Simulation summary

- α-Al2O3 (#167), Pt_Al, net spin 1 μB at charge -4 and 0 μB at charge -5: DD-r2SCAN + one-dimensional multiphonon theory with HSE06 coupling (remark: it has rearranged away from the named sites; one charge is never the lowest (negative U); the same atoms are lower as another defect; an unsure charge correction; one vibration describes it poorly; the repulsion is overstated; such values missed their lab check badly, and real capture can be far faster) direct multiphonon capture cross-section at 300 K (electron capture at charge -4) 2.7e-20 cm²